Calculated properties

intermetallic YScPt2Ga4 (Amm2), (001)-oriented surface, Sc termination above 2 Ga by r2SCAN meta-GGA => work function 3.9 eV
Heusler ScPd2Ga, (111)-oriented surface, a half-occupied layer of Pd termination above Sc by r2SCAN meta-GGA => work function 3.5 eV
MgIn2Sn (P4mm), (001) surface, ending in In over In and Mg by r2SCAN meta-GGA => work function 4.0 eV
hafnium titanium nitride (Hf4TiN5) (I4/m), (110)-oriented surface, HfN termination above TiN by r2SCAN meta-GGA => work function 2.5 eV